Computed values

According to r2SCAN+rVV10, an unsupported w-AlN(10-10) film (P6_3mc, 6 cation layers) (bare 3×2 supercell of 92 Å² with 1 Y substituting for Al, dopants in cation layer 2 from the surface) (remark: not checked against measurements) has a solution energy (taking up rock-salt YN and giving off wurtzite AlN) of 1.789 eV per Y and a doping-induced change in the vacuum level difference (dopant-side surface minus opposite surface) of -0.25 eV.

According to one-shot HSE06 on r2SCAN+rVV10 orbitals and geometries, a Pca2_1 HfO₂ (111) slab in vacuum (6 cation layers) (polar axis along c, 1×2 cell of 90 Å² with 2 Y on Hf sites in the middle layers, 1 O vacancy, and 2 each of OH⁻ added on the positive face and H⁺ on the negative face) (remark: not checked against measurements) has a dopant formation energy with bixbyite Y₂O₃ as source and monoclinic HfO₂ as sink of 0.582 eV per Y.